compound, space group, functional, result
calcite CaCO3, R-3c, hybrid DFT (HSE06), computed band gap Eg 7.13 eV
tetragonal Fe₃Pd₁₂Au, "P4/mmm, #123", DFT (r2SCAN), ħω_p 5.15 eV; rms Fermi velocity ⟨v_F²⟩^(1/2) 4.86 ×10⁵ m/s; ρ·λ 12.0 ×10⁻¹⁶ Ω m²; minimum unscreened plasma frequency 4.97 eV; largest intraband plasma frequency 5.24 eV; ρλ along the most favorable axis 10.9 ×10⁻¹⁶ Ω m²
hexagonal Ba(BF₄)₃, "P6₃/m, #176", DFT (r2SCAN), magnetic polarization J 0.047 T; spin polarization P at the Fermi energy -100 %
orthorhombic SrAuGa₂Ge, "Imm2, #44", DFT (r2SCAN), computed band gap Eg 0.00 eV
monoclinic (HCl)₂(Cl₂), "Cm, #8", r2SCAN+rVV10, "b-axis hole mass mh,b 1.3 m₀; effective mass of holes at 2° to the a-axis 30 m₀"
orthorhombic BaYb₂CoO₅, "Pnma, #62", r2SCAN+U, computed band gap Eg 0.15 eV
hexagonal YZrCu₂Ga₂, "P6̄m2, #187", DFT (r2SCAN), imaginary part of the dielectric constant due to interband transitions at 3 eV 11; imaginary part of the dielectric constant due to interband transitions at 5 eV 9.9
orthorhombic Na₂CoS₂, "Ibam, #72", DFT (r2SCAN), energy separation to the next valence band of the same spin 0.17 eV
cubic YbTi₂Al₂₀, "Fd3̄m, #227", DFT (r2SCAN), "absorption cross section per particle volume (C_abs/V) for a small sphere immersed in water, 400 to 700 nm 9.3 μm²/μm³; absorption cross section per particle volume (C_abs/V) for a small sphere immersed in water, 700 to 1350 nm 2.3 μm²/μm³"
hexagonal LaPdTl, "P6̄2m, #189", DFT (r2SCAN), Bader volume averaged over La sites 22.8 Å³; Bader volume averaged over Pd sites 24.2 Å³; Bader volume averaged over Tl sites 26.9 Å³
LiBaCu2P2, P-3m1, DFT (r2SCAN), ħω_p 3.51 eV; rms Fermi velocity ⟨v_F²⟩^(1/2) 4.52 ×10⁵ m/s; ρ·λ 19.2 ×10⁻¹⁶ Ω m²; minimum unscreened plasma frequency 2.94 eV; largest intraband plasma frequency 3.77 eV; ρλ along the most favorable axis 17.3 ×10⁻¹⁶ Ω m²
C10S2Cl6, Pc, r2SCAN+rVV10, mean Bader charge on carbon atoms 0.07 e; mean Bader charge on sulfur atoms 0.18 e; mean Bader charge on chlorine atoms -0.18 e
rhombohedral Sc₆NpO₁₂, "R3̄, #148", DFT (r2SCAN), magnetic polarization J 0.052 T
monoclinic Rb₂BaAs₂O₆, "C2/m, #12", r2SCAN shifted to the HSE06 gap, "real part of the refractive index for E ∥ b at 589 nm 1.72; n (λ = 589 nm, E at 13° to a) 1.73; n (λ = 589 nm, E at 20° to c) 1.78"
MgPd14In, P4/mmm, DFT (r2SCAN), shortest Pd–Pd bond length 2.77 Å; nearest-neighbour Mg–Pd distance 2.78 Å; nearest-neighbour Pd–In distance 2.78 Å
tetragonal Co₂NiPd, "P4/nmm, #129", DFT (r2SCAN), ħω_p 6.35 eV; rms Fermi velocity ⟨v_F²⟩^(1/2) 4.85 ×10⁵ m/s; ρ·λ 7.75 ×10⁻¹⁶ Ω m²; minimum unscreened plasma frequency 5.59 eV; largest intraband plasma frequency 6.70 eV; ρλ along the most favorable axis 6.27 ×10⁻¹⁶ Ω m²